Calculated properties

amorphous In-Zn oxide (In:Zn = 2:1), In atom (bonded to 6 O at 2.12 to 2.34 Å), defect-free, quenched sample 7 by r2SCAN (remark: such values missed their lab check, which had only other elements; a learned potential made the glass) → ¹¹⁵In NMR quadrupolar coupling parameter C_Q 176 MHz, EFG tensor asymmetry 0.55
OH⁻-driven cleavage of the Si-O linkage of SiH₃-OH in water, explicit solvation by 3 further H2O, 1 mol dm⁻³ etchant, by an associative mechanism by LC-ωPBE-D3(BJ)/SMD//B3LYP-D4 (remark: this method missed its lab check; the change with temperature is unreliable) → log10 of the per-bond transition state theory rate in s⁻¹ at 80 °C in 1 M etchant 4.8